Formula  Space group  Method  Absorption of a small sphere in water (400 to 700 nm) [μm²/μm³]  Absorption of a small sphere in water (700 to 1350 nm) [μm²/μm³]
MgRh6B5  C2/m  r2SCAN  13  5.0
In4ZrMg3  I4/mmm, No. 139  r2SCAN  10  3.8
Zn2CuPd4La  R-3m, No. 166  r2SCAN  21  4.6
In5Mg6Sb  P2/m, No. 10  r2SCAN  7.7  2.5
Zn9Au6Ca2  P6/mmm, No. 191  r2SCAN  24  3.4
Rh5TaTi6  Immm, No. 71  r2SCAN  13  3.2
Be3Cu4Sc2  Fmmm, No. 69  r2SCAN  20  6.0
YAg7Zn5  Imm2  r2SCAN  23  2.4
Hg4CaF12  I4/mmm, No. 139  r2SCAN  9.5  29
Rh2ZrGa  Fm-3m  r2SCAN  8.9  5.4
ZnPtVTi  F-43m, No. 216  r2SCAN  8.7  1.1
Ru2NiHfB  P4/mmm, No. 123  r2SCAN  8.6  3.4